We ran PBE on the (11-20) surface of SrGaAl2Si (P-3m1) (4.2 Å film) and found that its work function is 3.7 eV.

When the (110) niobium phosphide surface (I4<sub>1</sub>md) (7.0 Å film) is calculated with LDA, the work function is 4.3 eV.

We ran revPBE on the (11-20) ScAlN<sub>2</sub> surface (P3m1) (6.7 Å film) and found that its E<sub>vac</sub> − E<sub>VBM</sub> is 4.0 eV.

When Ta3Mo (Fm-3m) is calculated with PBE, the bulk modulus is 210 GPa.